First-principles data

According to HSE06@PBE, TlAgTe [Pnma] has a calculated energy band gap of 1.13 eV. At the PET-OMAD-S+D3(BJ) (machine-learned potential) level, B3Al4NAs6 [R3m] (remark: without LO-TO splitting) shows a highest-frequency Γ mode without LO–TO splitting of 933 cm^-1. At the PBE+D3(BJ) level, Mo2W2SSe7 [Pm] (remark: doubtful) shows a me* of 0.49 m_0. According to HSEsol, CaFeO2 [P4/mmm] has a largest on-site spin moment of 3.304 μ_B. According to PBE, CuPt-ordered GaP0.5As0.5 (under uniaxial strain of +3% in the [0001] direction) has an E_strained − E_unstrained of 7.843 meV/atom and an axial stress under uniaxial loading (tensile positive) of 3.866 GPa. At the MACE-MPA-0 (machine-learned potential) level, 14H-silicon carbide shows an enthalpy of formation of -0.28 eV atom⁻¹. Experiment gives SiC (β, cubic, F-43m) a formation enthalpy of -65.3 kJ/mol (298 K). At the PBEsol level, aluminum vanadate [I-4m2] (+1% (100) biaxial strain) (remark: doubtful) shows a me* of 0.43 m_0. According to AM05, MoNbCSi [P3m1] (P3m1 ordered phase, 57% dissimilar pairs) (remark: doubtful: it includes the strain energy of another functional's geometry) has an enthalpy of formation of -0.25 eV atom⁻¹. According to r2SCAN+rVV10, GeSc2Te4 [R3m] has an enthalpy of formation of -0.99 eV atom⁻¹. At the LDA level, ordered CdSe0.5Te0.5 [P3m1] (+3% (0001) biaxial strain) (remark: doubtful: the gap is so narrow that the bands may be crossed or inverted) shows a calculated minimum direct energy gap of 0.047 eV. According to MS2, LiHS [Ama2] (remark: doubtful: it includes the strain energy of another functional's geometry) has a total-energy difference E − E_Pcca of 0.140 meV/atom. At the PBE+D3 level, AlGaInAs3 [P3m1] shows an average volume per atom of 25.1 Å^3/atom.